Task: estimate the PET-OMat-S (machine-learned potential) result for MgCd$_{2}$Zn$_{3}$Te$_{6}$ (P3m1, #156).
Answer: V/N 32.6 A^3/atom

Q: What does HSE06+D3(BJ) give for Ga$_{2}$InSbTe$_{6}$ (Cm, #8)?
A: The calculated lowest direct band-gap energy E$_{dir}$ is 0.912 eV.